Computed values

Task: estimate the r²SCAN result for beryllium incorporated on the indium sublattice in c-In2O3 (In site, CN = 6 (O), d_avg = 2.19 Å, M = 2 μB (q = +1), 1 μB (q = 0)) (remark: the same atoms are lower as another defect; such energies were too low in their lab check).
Answer: Eem^vert (e⁻ capture, initial q = +1) 0.76 eV

Task: estimate the rev-vdW-DF2 result for the reaction COOH* → CO2* + H* on Si-terminated CoSi2(111).
Answer: TS O···H distance (bond cleavage) 1.40 angstrom, magnitude of the imaginary vibrational wavenumber at the saddle point, slab kept rigid 1328 cm⁻¹, net Bader charge of the adsorbate at the transition state -1.14 e and change in forward activation energy on including zero-point energy -0.19 eV

Task: estimate the PBEsol at r2SCAN's lattice result for a complex of an interstitial hydrogen atom and substitutional platinum in diamond cubic Si in Fd-3m (charge -1, C1 but nearly Cs symmetry, local vibrational mode: the 3rd highest of 3, a bend or wag of H across its bond to Pt) (remark: the ground state's spin is unsure).
Answer: harmonic vibrational frequency (64-site supercell, single k-point) 582 cm⁻¹

Task: estimate the RPBE//r2SCAN+rVV10 result for the reaction H* + H* → H2(g) (recombinative desorption) at the two atoms of one dimer (Ge-H and Ge-H) on otherwise clean Ge(001)-2×1 with in-plane strain ε∥ = +1.5% (in-plane supercell area 2.64 nm²) (remark: not checked against measurements).
Answer: reaction energy ΔEr to the isolated products 0.70 eV, ΔE_rxn (adsorbed products, before desorption) 0.73 eV and desorption energy E_des (gaseous product) -0.03 eV